ordered Al0.5In0.5N (P3m1)
functional: DFT (PBEsol)
mean electron effective mass: 0.14 electron masses

ordered Cs0.4Na0.2Li0.4Br (P1), -1.5% uniaxial strain along [100]
functional: r2SCAN meta-GGA
calculated band gap: 4.98 eV

Cl1 Fe1 O4 W1 (Pmmn), spins up-down-up-down
functional: rev-vdW-DF2
mean distance to the nearest neighbour: 1.877 Å

Mg1 Pb1 Se6 Sn4 (P2/m)
functional: optB88-vdW
volume: 27.9 Å³ per atom

Au2 Cu1 Mg3 Y3 (P-62m), -1.2% biaxial strain in the (11-20) plane
functional: r2SCAN meta-GGA
volume: 21.9 Å³ per atom

Ge1 Si3 Sn2 (P3m1), -1% biaxial strain in the (0001) plane
functional: AM05
density of states within about 0.4 eV of the Fermi level: 0.181 states/eV per atom

Hf2 O6 U1 (C2/m)
functional: DFT (PBEsol)
remark: doubtful
calculated band gap: 0.00 eV

Bi2 Ga1 Sb1 Te6 (R3m)
functional: r²SCAN+D3(BJ)-ATM
formation energy: -0.20 eV per atom

Fe1 O6 Sc3 (Cmc21), spins ferromagnetic
functional: WC
net magnetic moment: 0.50 μB per atom

Ag1 Ca1 Sb1 (Pnma)
functional: HSE06 hybrid DFT
calculated band gap: 0.48 eV

Cu7Si2 (P-3m1)
functional: r2SCAN meta-GGA
volume: 11.8 Å³ per atom

Ce2 Cl5 O2 (Cmmm)
functional: DFT (PBEsol)
density of states within about 0.2 eV of the Fermi level: 0.700 states/eV per atom

Co1 Fe2 Si1 (Fm-3m)
functional: PBEsol+DMFT
largest lasting moment of a d shell in the paramagnet: 0.992 μB
largest instantaneous moment of a d shell: 1.869 μB
mass enhancement of the quasiparticles: 2.540

Ni2 Pd1 (C2/m), on the lattice of CoNi2
functional: PBEsol+DMFT
largest lasting moment of a d shell in the paramagnet: 0.341 μB
largest instantaneous moment of a d shell: 1.029 μB
mass enhancement of the quasiparticles: 2.044

Ba2 Co1 Se6 Zn1 (Fm-3m)
functional: r2SCAN meta-GGA
volume: 24.6 Å³ per atom

SrCaNi2O4 (I4/mmm)
functional: DFT (PBEsol)
calculated band gap: 0.00 eV

Bi1 Lu1 O2 (R-3m)
functional: DFT (PBEsol)
density of states within about 0.2 eV of the Fermi level: 0.131 states/eV per atom

K1 La1 O6 Sn2 (P4/mmm), -2.4% uniaxial strain along [100]
functional: r2SCAN meta-GGA
energy relative to the unstrained cell: 7.284 meV/atom
uniaxial stress, positive in tension: -7.123 GPa

Ag2MnSiS4 (I-42m), spins up-up-down
functional: r2SCAN meta-GGA
largest spin moment on one atom: 4.234 μB
energy relative to the parallel start: -4.002 meV per Mn atom

palladium monoselenide (P63/mmc)
functional: vdW-DF2
calculated band gap: 0.00 eV
observed: PdSe (P42/m): band gap = 0.2 eV (thermal gap)

Fe2 Ga1 Si1 (P4/mmm)
functional: DFT (PBEsol)
bulk modulus: 231 GPa

In1 O7 Sc1 Si2 (Imma), -3% biaxial strain in the (001) plane
functional: DFT (PBEsol)
volume: 9.0 Å³ per atom

Al2 As3 In1 (Cm), Cm order
functional: SCAN0
calculated band gap: 2.79 eV

Ag1 N4 Sr8 (R-3m)
functional: optPBE-vdW
calculated band gap: 0.00 eV

Ag2 Hg1 Sn1 Te4 (Pmm2)
functional: DFT (PBEsol)
calculated band gap: 0.00 eV

CoNi5O8 (F-43m)
functional: r2SCAN meta-GGA
remark: doubtful: the cells may be in different spin or electronic states, so their differences needn't come from the stated change
net magnetic moment: 0.75 μB per atom

In3 Rh2 (P-3m1)
functional: DFT-LDA
density of states within about 0.2 eV of the Fermi level: 0.654 states/eV per atom

Cu1 Hf3 (P4/mmm)
functional: SevenNet-0 (machine-learned potential)
shear modulus (Hill average): 21.19 GPa
Young's modulus (Hill average): 60.23 GPa
Poisson's ratio (Hill average): 0.421
longitudinal speed of sound in a polycrystal: 3.522 km/s
transverse speed of sound in a polycrystal: 1.300 km/s
elastic Debye temperature: 162.3 K

PbTiO3 (Amm2)
functional: WC
hole mass (harmonic mean over directions): 0.463 m_e

LiCu2SbS4 (I-42m)
functional: PET-MAD-S 1.6 (machine-learned potential)
remark: without LO-TO splitting
highest zone-center phonon frequency: 382 cm⁻¹

ordered HfBr2.5Cl0.5 (Amm2)
functional: optB86b-vdW
density of states within about 0.2 eV of the Fermi level: 0.381 states/eV per atom

Hf1 La1 (Pm-3m)
functional: PET-MAD-S 1.6 (machine-learned potential)
remark: without LO-TO splitting
highest zone-center phonon frequency: 102 cm⁻¹